h-boron nitride [P6<sub>3</sub>/mmc] by AFQMC => energy of cohesion 6.768 eV per atom; vs measured: cohesive energy = 6.6 eV per atom (hexagonal)
intermetallic BaMg<sub>2</sub>Bi<sub>2</sub> [I4/mmm] by AFQMC => energy of cohesion 2.821 eV per atom
Ag1 Li2 P1 Se4 [I-42m] by AFQMC => energy of cohesion 3.166 eV per atom
Ge1 In1 Na1 O4 [I-4] by AFQMC => energy of cohesion 4.530 eV per atom
stannous sulfide [P2<sub>1</sub>/m] by AFQMC => energy of cohesion 3.741 eV per atom; vs measured: SnS (Pnma): cohesive energy = 682 kJ/mol (heats of formation)
H1 I2 K1 [R-3m] by AFQMC => energy of cohesion 2.268 eV per atom
BeSe [P-3m1] by AFQMC => energy of cohesion 3.962 eV per atom; vs measured: BeSe (F-43m): cohesive energy = 725 kJ/mol (heats of formation)
zinc monoxide by AFQMC => energy of cohesion 3.817 eV per atom; vs measured: cohesive energy = 3.78 eV per atom (heats of formation)
zinc-blende Sn<sub>0.5</sub>Si<sub>0.5</sub> by AFQMC => energy of cohesion 3.961 eV per atom
InGaSTe [P1] by AFQMC => energy of cohesion 3.221 eV per atom
B4CO4 [I-4] by AFQMC => energy of cohesion 6.630 eV per atom
aluminum(III) oxide [R3m] by AFQMC => energy of cohesion 6.343 eV per atom; vs measured: Al2O3 (phase not stated): cohesive energy = 3076 kJ/mol, or 6.3761 eV per atom (298.15 K, enthalpy of atomisation at 298 K)
wurtzite BP [P63mc] by AFQMC => energy of cohesion 5.254 eV per atom; vs measured: BP (F-43m): cohesive energy = 5.04 eV per atom (heats of formation)
MgZnHg2O4 [P-1] by AFQMC => energy of cohesion 3.163 eV per atom
Al2BiSbO8 [Cmmm] by AFQMC => energy of cohesion 4.938 eV per atom
plumbous chloride [P2<sub>1</sub>/m] by AFQMC => energy of cohesion 3.376 eV per atom; vs measured: PbCl2 (Pnma): cohesive energy = 191.2 kcal/mol, or 2.764 eV per atom
ordered MgSe<sub>0.5</sub>Te<sub>0.5</sub> [R3m] by AFQMC => energy of cohesion 3.303 eV per atom
ordered Na<sub>0.5</sub>K<sub>0.5</sub>H [R3m] by AFQMC => energy of cohesion 1.871 eV per atom
C1 Cs1 F1 O3 Sr1 [P-6m2] by AFQMC => energy of cohesion 5.321 eV per atom
Al1 P1 S2 Se2 [C2] by AFQMC => energy of cohesion 3.645 eV per atom
ordered Ga<sub>0.5</sub>Al<sub>0.5</sub>Se<sub>0.5</sub>S<sub>0.5</sub> [P3m1] by AFQMC => energy of cohesion 3.919 eV per atom
S2 Se1 Sr2 [C2/m] by AFQMC => energy of cohesion 4.217 eV per atom
Al2 As2 Ga1 P1 [Cm] by AFQMC => energy of cohesion 3.867 eV per atom
MgO [Fm-3m] by AFQMC => energy of cohesion 5.182 eV per atom; vs measured: cohesive energy = 1000 kJ/mol (not a direct heat of vaporisation)
barium magnesium oxide (BaMg<sub>2</sub>O<sub>3</sub>) [Immm] by AFQMC => energy of cohesion 5.119 eV per atom
ZnAlSbTe [R3m] by AFQMC => energy of cohesion 2.965 eV per atom
RbLiZnO2 [I-4m2] by AFQMC => energy of cohesion 3.595 eV per atom
Cs3 F1 H2 [Fmmm] by AFQMC => energy of cohesion 2.418 eV per atom
I1 P1 Te1 [P3m1] by AFQMC => energy of cohesion 2.334 eV per atom
CaCdO2 [R-3m] by AFQMC => energy of cohesion 4.375 eV per atom
BaO [F-43m] by AFQMC => energy of cohesion 4.964 eV per atom; vs measured: BaO (Fm-3m): cohesive energy = 983 kJ/mol (298 K, standard enthalpy of atomisation)
sodium lithium oxide (NaLi<sub>2</sub>O<sub>3</sub>) [R32] by AFQMC => energy of cohesion 3.418 eV per atom